Calculated properties

* hafnium nitride bromide in Pmmn, No. 59, (001) slab: DFT-r2SCAN ionization energy 6.4 eV
* WNdN3 in Pca2_1, No. 29, (010) slab: DFT-r2SCAN (remark: 4f levels left out) ionization energy 5.4 eV
* Ag8Al7MoF32 in P-1, (001) surface: DFT-r2SCAN ionization energy 4.3 eV
* HgRb2H4 in Cmcm, No. 63, (110) slab: DFT-r2SCAN ionization energy 4.0 eV
* CdZnTeSe in R3m, (11-20) surface: r²SCAN+rVV10 ionization energy 5.7 eV
* Cu2Rb2TeS in P2_1/m, No. 11, (100) slab: DFT-r2SCAN ionization energy 3.5 eV
* AgLa3O6 in P2/m, No. 10, (011) slab: DFT-r2SCAN ionization energy 5.6 eV
* Tl3K5O in Immm, No. 71, (011) slab: r²SCAN+rVV10 ionization energy 2.3 eV